A rhodium dopant on a zirconium site (Rh_Zr) in ZrO2 (Pca2_1) was studied in DD-RSH-CAM (remark: less sure for a partly filled d or f shell; a charge may not be stable), where its transition level above valence band (-3/-4) equals 5.42 eV and its transition level below conduction band (-3/-4) equals 1.06 eV.

Ge on Si's site near the interface of HfO2/SiO2 on Si(001) (0.7 Å into the amorphous SiO2 from interface 2, the first interface of SiO2 with HfO2, at a site bonded to 4 O, Fermi level at the VBM of Si, against Ge and Si) was studied in HISS (remark: one site in one model; includes a wider rearrangement of the stack; not converged with the cell's size; not checked against measurements), where its formation energy (charge -1) equals 4.96 eV and its formation energy (charge -2) equals 4.73 eV.

An O atom (neighbours Zn at 1.94 Å (which has 4 O), Zn at 1.95 Å (4 O), Zn at 1.96 Å (4 O), Zn at 2.10 Å (5 O)) in amorphous Ga-Zn-O with Ga:Zn = 1:2 (defect-free, melt-quenched sample 3, broadened by 1 eV, energy scale aligned to the experimental peak of ZnO) was studied in LAK with a full core hole on r2SCAN geometries (remark: not checked against measurements; a learned potential made the glass), where its peak cross-section of the O K-edge absorption (1st of 2 peaks) equals 1.13 Mb and its peak cross-section of the O K-edge absorption (2nd of 2 peaks) equals 0.42 Mb.

An ordered alloy with S on 1 of 16 Si sites in Si (Fd-3m) (neutral Si15S cell of symmetry R3m, in tension along [111], other stresses relaxed) was studied in r²SCAN (remark: the cell distorts with no load, and only one orientation of that was followed; a metastable form, as the cell has a lower one with no load), where its transverse strain (perpendicular to the load and to [1-10], at 1% tensile strain) equals -0.2 %, its transverse strain (perpendicular to the load and to [1-10], at 2.5% tensile strain) equals -0.5 %, its transverse strain (perpendicular to the load and to [1-10], at 5% tensile strain) equals -0.9 %, its transverse strain (perpendicular to the load and to [1-10], at 7.5% tensile strain) equals -1.3 %, its transverse strain (perpendicular to the load and to [1-10], at 10% tensile strain) equals -1.6 % and its transverse strain (perpendicular to the load and to [1-10], at 12.5% tensile strain) equals -1.8 %.